Calculated properties

| Formula | Space group | System | Functional | Remark | Result |
|---|---|---|---|---|---|
| CoSi | P213 | B20 structure, in shear on (001) along [010], other stresses relaxed | RPBE | the same calculation in r2SCAN missed its lab check | ideal shear strength τ_max (first peak of true stress vs. strain) 14.3 GPa |
| hexagonal CdS | P63mc | wurtzite structure, in shear on (10-10) along [-12-10], other stresses relaxed | PBEsol | the same calculation in r2SCAN missed its lab check | ideal shear strength τ_max (first peak of true stress vs. strain) 2.75 GPa |
| InAs | F-43m | under a constant hydrostatic pressure of 8 GPa, in shear on (111) along [11-2], other stresses relaxed, stress and strain counted from the hydrostatic state | r2SCAN | not checked against measurements | ideal shear strength τ_max (first peak of true stress vs. strain) 2.39 GPa; engineering shear strain at peak shear stress 26.2 % |
| InP | F-43m | ordered alloy with Sn substituting for 1 of 8 In atoms, neutral In7SnP8 cell of symmetry F-43m, in shear on (111) along [11-2], other stresses relaxed | RPBE | not checked against measurements; another distortion may set in much earlier; earlier instabilities weren't tested | ideal shear strength τ_max (first peak of true stress vs. strain) 3.41 GPa; engineering shear strain at peak shear stress 45.5 %; ideal shear strength change (τ_alloy − τ_host)/τ_host -22.7 % |